compound	space group	system	functional	remark	result
InAl5As3Sb3	P3m1, trigonal	-	r2SCAN	-	reciprocal of the direction-averaged inverse hole effective mass 0.233 mₑ
SrMgO2	P4/nmm	-	AK13	doubtful	reciprocal of the direction-averaged inverse hole effective mass 1.670 mₑ
SrMgTi2N4	P4mm, tetragonal	-	PBEsol	-	reciprocal of the direction-averaged inverse hole effective mass 0.356 mₑ
CsNaMg2SbAs	Imm2, orthorhombic	-	PBEsol+D3(BJ)	-	reciprocal of the direction-averaged inverse hole effective mass 0.555 mₑ
KBC	P-6m2, hexagonal	-	r2SCAN	doubtful	reciprocal of the direction-averaged inverse hole effective mass 0.438 mₑ
Rb2NaLiSe2	P-4m2	-	TASK	-	reciprocal of the direction-averaged inverse hole effective mass 1.308 mₑ
CaZnGeSe4	I-4, tetragonal	-	WC	-	reciprocal of the direction-averaged inverse hole effective mass 0.803 mₑ
KGaS3	Cmc2_1, orthorhombic	-	LDA	-	reciprocal of the direction-averaged inverse hole effective mass 0.500 mₑ
PbSi5C6	P-4m2, tetragonal	-	r²SCAN+D3(BJ)	doubtful	reciprocal of the direction-averaged inverse hole effective mass 0.845 mₑ
CdZn3Te2Se2	Pmm2, orthorhombic	-	r2SCAN	doubtful	reciprocal of the direction-averaged inverse hole effective mass 0.262 mₑ
Na2ScInI6	R3, rhombohedral	-	PBEsol	-	reciprocal of the direction-averaged inverse hole effective mass 1.898 mₑ; Hill-averaged shear modulus GH 5.13 GPa; Hill-averaged Young's modulus 13.81 GPa; C11 20.51 GPa; C12 11.29 GPa
NSe2O	P-1, triclinic	-	TASK	doubtful	reciprocal of the direction-averaged inverse hole effective mass 2.642 mₑ
TiSn2C3	P63mc	-	TASK	-	reciprocal of the direction-averaged inverse hole effective mass 0.471 mₑ
CaCdNH	P6_3mc, hexagonal	-	LDA	-	reciprocal of the direction-averaged inverse hole effective mass 0.815 mₑ
AuCuGa2O4	P-6m2, hexagonal	-	LDA (VWN)	doubtful: the gap is so narrow that the bands may be inverted	reciprocal of the direction-averaged inverse hole effective mass 0.409 mₑ
Sr3VBiO8	R3m, rhombohedral	-	HSE06	doubtful	reciprocal of the direction-averaged inverse hole effective mass 6.643 mₑ
Ga2Al3As5	R3m, rhombohedral	-	TPSS	-	reciprocal of the direction-averaged inverse hole effective mass 0.188 mₑ
ScGaAlN3	Imm2, orthorhombic	-	PBEsol	-	reciprocal of the direction-averaged inverse hole effective mass 0.504 mₑ; Hill-averaged shear modulus GH 138.6 GPa; Hill-averaged Young's modulus 345.7 GPa; Poisson's ratio from the Hill-averaged bulk and shear moduli 0.247; isotropic aggregate VP 8.873 km s⁻¹
Ba2FeH6	Fm-3m, cubic	-	r2SCAN	-	reciprocal of the direction-averaged inverse hole effective mass 7.233 mₑ
RbLuTe2	R-3m, rhombohedral	-	PBEsol	-	reciprocal of the direction-averaged inverse hole effective mass 0.285 mₑ; Hill-averaged shear modulus GH 18.89 GPa; Hill-averaged Young's modulus 47.11 GPa; C11 58.11 GPa; C12 15.62 GPa
K4SSe	P4/mmm, tetragonal	-	r2SCAN	doubtful	reciprocal of the direction-averaged inverse hole effective mass 3.130 mₑ
Sc2NaCuO4	R-3m, rhombohedral	1 + 1 superlattice	r2SCAN	doubtful	reciprocal of the direction-averaged inverse hole effective mass 4.969 mₑ
SrBaPCl	P3m1, trigonal	-	LDA	doubtful	reciprocal of the direction-averaged inverse hole effective mass 2.279 mₑ
ZnSnBr6	R-3, rhombohedral	-	LDA	-	reciprocal of the direction-averaged inverse hole effective mass 0.446 mₑ; Hill-averaged shear modulus GH 17.93 GPa; Hill-averaged Young's modulus 46.04 GPa; C11 53.72 GPa; C12 20.36 GPa
Pb2Sn2S3Te	Cm	-	vdW-DF2	-	reciprocal of the direction-averaged inverse hole effective mass 0.291 mₑ
ZrSn3S5Se3	R3m, rhombohedral	-	mBJ	-	reciprocal of the direction-averaged inverse hole effective mass 0.658 mₑ
IrAsTe	Pca2_1, orthorhombic	-	BEEF-vdW	-	reciprocal of the direction-averaged inverse hole effective mass 0.350 mₑ
Fr4ZnAsP	R3m, rhombohedral	-	PBEsol	doubtful: the gap is so narrow that the bands may be inverted	reciprocal of the direction-averaged inverse hole effective mass 0.837 mₑ
MgZnSn2Se3Te	Cm, monoclinic	-	LDA	doubtful: the gap is so narrow that the bands may be inverted	reciprocal of the direction-averaged inverse hole effective mass 0.161 mₑ
SrCaNCl	P-3m1, trigonal	-	r2SCAN	doubtful	reciprocal of the direction-averaged inverse hole effective mass 4.585 mₑ
SnPt3O8	C2/m, monoclinic	-	WC	-	reciprocal of the direction-averaged inverse hole effective mass 1.454 mₑ; mixing energy relative to PtO2 and SnO2 in the Pnnm structure 24.03 meV atom⁻¹
GaAlPSb	I212121	-	HLE17	-	reciprocal of the direction-averaged inverse hole effective mass 0.206 mₑ